HSE06 predicts that CdHfO3 (R3c) has a calculated minimum direct energy gap of 4.05 eV.
r²SCAN predicts that La3CuO6 (P2/m) (without spin polarization) has a calculated minimum direct energy gap of 1.37 eV.
HSE06 gives YAcNb2O8 (C2) a calculated minimum direct energy gap of 5.40 eV.
HSE06 predicts that LiOsO4 (C2/m) has a calculated minimum direct energy gap of 2.09 eV.
HSE06 predicts that RbBrCl (I4/mmm) has a calculated minimum direct energy gap of 3.32 eV.
HSE06 predicts that Cs2Cd3Te4 (P42/mcm) has a calculated minimum direct energy gap of 2.08 eV. As measured, Cs2Cd3Te4 (Ibam) has a band gap of 2.45 eV (single crystal, direct, undoped).
HSE06 gives AgLuTe2 (P3m1) a calculated minimum direct energy gap of 2.46 eV.
HSE06 gives PdF4 (palladium(IV) fluoride) (I-4) a calculated minimum direct energy gap of 3.00 eV.
HSE06 gives Na4P2S6 (sodium hexathiohypodiphosphate) (C2/m) a calculated minimum direct energy gap of 4.23 eV, a crystal density of 2.07 g/cm^3 and an energy above the convex hull of competing phases of -48 meV atom⁻¹.
r²SCAN+rVV10 gives Mo3O8Cl2 (P1) a calculated minimum direct energy gap of 2.07 eV.
r²SCAN+rVV10 gives O3-type NaCrS2 (R-3m) a calculated minimum direct energy gap of 1.89 eV.
r²SCAN predicts that CaMnO2 (R-3m) has a calculated minimum direct energy gap of 2.59 eV.